Calculated properties

When As-doped AlN (P63mc, 2.78% of N sites substituted, 1.3×10²¹ cm⁻³) (periodic array of neutral dopants, at the undoped r2SCAN lattice, no spin-orbit coupling) is calculated with DFT-r2SCAN (remark: not checked against measurements), the change in CBM energy due to doping, with the host atom cores as reference is -0.018 eV, the spectral weight PKm(k) of the conduction band edge state is 91 % and the As character of the CBM is 0.7 %.
We ran DFT-r2SCAN on heavily manganese-doped SiGe (F-43m, 1.5×10²¹ dopant atoms/cm³ on 6.25% of the germanium sites) (ordered alloy, periodic array of neutral dopants, at the undoped r2SCAN lattice, no spin-orbit coupling) (remark: not checked against measurements; its carriers are neither clearly free nor bound) and found that its change in CBM energy due to doping, with the host atom cores as reference is 0.045 eV, its spectral weight PKm(k) of the conduction band edge state is 68 %, its Mn character of the CBM is 23 % and its minority-spin CBM minus majority-spin CBM is -0.366 eV.
We ran TASK on r2SCAN geometries on Zn2SnO4 (P4122) with 12.5% of the Zn sites occupied by Ti (3.1×10²¹ cm⁻³) (periodic array of neutral dopants, site beside 6 O, at the undoped r2SCAN lattice, no spin-orbit coupling) (remark: not checked against measurements; dopant states pin the Fermi level, so the carrier count is an estimate) and found that its change in CBM energy due to doping, with the host atom cores as reference is -0.063 eV, its spectral weight PKm(k) of the conduction band edge state is 94 %, its Ti character of the CBM is 2.1 % and its minority-spin CBM minus majority-spin CBM is 0.080 eV.
When GaN (P63mc) with Ca on 2.78% of the Ga sites (1.2×10²¹ cm⁻³) (periodic array of neutral dopants, at the undoped r2SCAN lattice, no spin-orbit coupling) is calculated with DFT-r2SCAN (remark: not checked against measurements; its carriers are neither clearly free nor bound), the change in CBM energy due to doping, with the host atom cores as reference is 0.081 eV, the spectral weight PKm(k) of the conduction band edge state is 97 %, the Ca character of the CBM is 0.2 % and the minority-spin CBM minus majority-spin CBM is 0.018 eV.